1. cubic F12 Mn3 Na4 Zn1 (Im3̄m): PBE+U largest local magnetic moment (spin contribution) 4.660 μ_B
2. trigonal Al6 As1 P2 Sb3 (P3m1): SevenNet-l3i5 (machine-learned potential) E_f -0.32 eV atom⁻¹
3. MgCoGaO4 (Imma): BEEF-vdW directional harmonic mean hole mass ⟨1/m_h*⟩⁻¹ 2.867 m_0
4. rhombohedral Al1 O6 Sc3 (R3): SevenNet-l3i5 (machine-learned potential) lowest Γ-point phonon frequency excluding acoustic modes (imaginary reported as negative) 198.9 cm^-1
5. VMoFe2As4 (Pm): PET-OMat-S (machine-learned potential) isotropic shear modulus μ (Hill approximation) 64.95 GPa, polycrystalline Young's modulus (Hill) 166.7 GPa, Poisson's ratio ν_H in the Hill approximation 0.283, isotropic aggregate V_P 5.298 km s⁻¹, transverse elastic wave velocity in the polycrystal 2.913 km s⁻¹, Debye temperature derived from elastic moduli 390.8 K
6. AuCu3-type YSn₃ (Pm3̄m): DFT-PBEsol (remark: without LO-TO splitting) top zone-centre optical mode 152 cm^-1
7. trigonal Ag1 B1 Pt1 (P3̄m1): DFT (r2SCAN) (remark: doubtful: the cells may differ in a second way, such as a distortion that only some of them made, so their differences needn't come from the stated change) average DOS within approximately ±0.4 eV of the Fermi level 0.369 states/eV per atom
8. Hf2Nb3MoN6 (Amm2), -3% biaxial strain in the (001) plane: DFT (r2SCAN) average DOS within approximately ±0.4 eV of the Fermi level 0.334 states/eV per atom, strain energy 41.92 meV per atom, average in-plane stress (σ_xx + σ_yy)/2 (tensile > 0) -21.12 GPa
9. TaPd5Si (P4/mmm): hybrid DFT (HSE06) theoretical bandgap energy 0.00 eV
10. monoclinic ordered MoTe₁.₇₅Se₀.₂₅ (Cm): r²SCAN+rVV10 E_f -0.35 eV atom⁻¹
11. tetragonal Ba1 Cu2 O2 (I4₁/amd), +1% uniaxial strain along [001]: TASK theoretical bandgap energy 2.24 eV
12. tetragonal Al1 Pd3 (I4/mmm): DFT (r2SCAN) average volume per atom 14.6 Å^3/atom
13. tetragonal Rh2 Si2 U1 (I4/mmm): DFT-PBEsol average DOS within approximately ±0.4 eV of the Fermi level 1.465 states/eV per atom, largest local magnetic moment (spin contribution) 1.597 μ_B [experimental value: ordered moment 1.95 μB (ThCr2Si2 type, for U)]
14. tetragonal Al1 Na1 S4 Si1 (I4̄): MS0 (remark: doubtful) directional harmonic mean hole mass ⟨1/m_h*⟩⁻¹ 1.967 m_0
15. orthorhombic Hf2 Si4 Ta1 Ti1 (Pmmm), -0.75% uniaxial strain along [100]: DFT (r2SCAN) average volume per atom 16.2 Å^3/atom
16. tetragonal Np2 Rh2 Sn1 (P4/mbm): hybrid DFT (HSE06) average DOS within approximately ±0.2 eV of the Fermi level 0.542 states/eV per atom, spin polarisation in the vicinity of the Fermi level 38.03 %, largest local magnetic moment (spin contribution) 3.411 μ_B
17. monoclinic Cd1 Cu2 Ge1 S2 Se2 (C2): TASK theoretical lowest direct band-gap energy E_dir 0.922 eV
18. tetragonal Ag4 La1 O4 Y3 (I4mm), -1% biaxial strain in the (100) plane: MACE-MPA-0 (machine-learned potential) strain energy 1.882 meV per atom, average in-plane stress (σ_xx + σ_yy)/2 (tensile > 0) -1.582 GPa
19. triclinic In4 O11 Ta2 (P1̄): DFT-PBEsol directional harmonic mean hole mass ⟨1/m_h*⟩⁻¹ 1.842 m_0
20. C7H5Br2NO2 (P-1), -3% uniaxial strain along [001]: HSE06+D3(BJ) (remark: doubtful) effective mass of electrons 5.54 m_0
21. Al3Cu4 (I4/mmm): DFT-PBEsol lowest Γ-point phonon frequency excluding acoustic modes (imaginary reported as negative) 121.5 cm^-1
22. orthorhombic Nb2 Ni1 Ru5 (Pmmm): PET-OMat-S (machine-learned potential) average volume per atom 14.4 Å^3/atom
23. orthorhombic Co2 Mn1 Zn3 (Cmmm): PET-OMat-S (machine-learned potential) average volume per atom 12.6 Å^3/atom
24. cubic barium titanium oxide, -2.4% biaxial strain in the (001) plane: DFT (r2SCAN) (remark: doubtful) directional harmonic mean hole mass ⟨1/m_h*⟩⁻¹ 1.191 m_0, strain energy 17.88 meV per atom